First-principles data

clean (110)-oriented RuAl surface, surface Ru atom (bonded to 6 Al and 4 Ru, and to P of the adsorbate; 0.1 Å above the adsorbate-free surface's top heavy atom) beside intact adsorbed PCl3, coverage 1.00 per nm²; PBEsol ΔSCF on r2SCAN+rVV10 geometries (remark: its lab check passed, but had no case like this; at best metastable, as a reacted form is lower); Ru 3d5/2 binding energy shift relative to the substrate peak 0.38 eV
monoclinic HfO<sub>2</sub>(-111) hydroxylated to 2.3 bridged and 2.3 terminal OH groups/nm², Ru atom (bonded to 7 C) of intact adsorbed tricarbonyl(1,3-cyclohexadiene)ruthenium, coverage 0.76 per nm²; PBEsol ΔSCF on r2SCAN+rVV10 geometries (remark: not checked against measurements; less sure for a transition metal in a compound); core-level Ru 3d5/2 binding-energy shift (relative to Ru bonded to 7 C in gaseous Ru(chd)(CO)3) -0.24 eV
Ru(0001)-(2×2) with 0.25 ML of O in hcp sites, Ru atom (bonded to 8 C) of intact adsorbed RuCpEt(CO)2, coverage 0.99 per nm²; RPBE ΔSCF on r2SCAN+rVV10 geometries (remark: not checked against measurements; at best metastable, as a reacted form is lower; less sure for a transition metal in a compound); core-level Ru 3d5/2 binding-energy shift (relative to Ru bonded to 8 C in gaseous RuCpEt(CO)2, after adding the adsorbate-free surface's work function) -1.40 eV